Calculated properties

HSE06 on r2SCAN+rVV10 geometries run on HfO2 in the orthorhombic Pbcn structure with 12.5% Ti substitution on the cation sublattice, in-plane cell vectors of the polar phase's (001) plane scaled by 0% biaxial strain, own orientation of lowest energy, one special quasi-random Hf28Ti4O64 cell (remark: not checked against measurements) finished: highest filled level relative to the polar Pca21 film's (aligned at the anions) = -0.28 eV, lowest empty level relative to the polar Pca21 film's (aligned at the anions) = -0.02 eV
HSE06 on r2SCAN+rVV10 geometries run on monoclinic (P21/c) Hf0.5Zr0.5O2 with Sr on 3.12% of the cation sites and compensating vacancies on 1.56% of the O sites, clamped to the polar phase's (001) plane at -2% biaxial strain, in its own lowest orientation, one quasi-random Zr16Hf15SrO63 cell (remark: not checked against measurements) finished: highest filled level relative to the polar Pca21 film's (aligned at the anions) = -0.05 eV, lowest empty level relative to the polar Pca21 film's (aligned at the anions) = 0.05 eV
HSE06 on r2SCAN+rVV10 geometries run on tetragonal P42/nmc ZrO2 with La and Ta substituting 6.25% and 6.25% of the cations, respectively, in-plane cell vectors of the polar phase's (001) plane scaled by -2% biaxial strain, own orientation of lowest energy, one special quasi-random Zr28La2Ta2O64 cell (remark: not checked against measurements) finished: highest filled level relative to the polar Pca21 film's (aligned at the anions) = -0.12 eV, lowest empty level relative to the polar Pca21 film's (aligned at the anions) = 0.08 eV
HSE06 on r2SCAN+rVV10 geometries run on La-doped orthorhombic Pbcn HfO2 with 6.25% of cation sites doped and charge-compensating O vacancies on 1.56% of O sites, in-plane cell vectors of the polar phase's (111) plane scaled by +3% biaxial strain, own orientation of lowest energy, one special quasi-random Hf30La2O63 cell (remark: not checked against measurements) finished: highest filled level relative to the polar Pca21 film's (aligned at the anions) = -0.16 eV, lowest empty level relative to the polar Pca21 film's (aligned at the anions) = -0.31 eV
HSE06 on r2SCAN+rVV10 geometries run on vacancy-compensated Sc-doped Pca2₁ HfO2, Sc on 12.5% of cation sites and vacancies on 3.12% of O sites, in-plane cell vectors of the polar phase's (001) plane scaled by +2% biaxial strain, own orientation of lowest energy, one special quasi-random Hf28Sc4O62 cell (remark: not checked against measurements) finished: highest filled level relative to the polar Pca21 film's (aligned at the anions) = -0.02 eV, lowest empty level relative to the polar Pca21 film's (aligned at the anions) = -0.03 eV
HSE06 on r2SCAN+rVV10 geometries run on vacancy-compensated Ba-doped Pca2₁ Hf0.5Zr0.5O2, Ba on 3.12% of cation sites and vacancies on 1.56% of O sites, in-plane cell vectors of the polar phase's (001) plane scaled by -2% biaxial strain, own orientation of lowest energy, one special quasi-random Zr16Hf15BaO63 cell (remark: not checked against measurements) finished: highest filled level relative to the polar Pca21 film's (aligned at the anions) = -0.07 eV, lowest empty level relative to the polar Pca21 film's (aligned at the anions) = -0.10 eV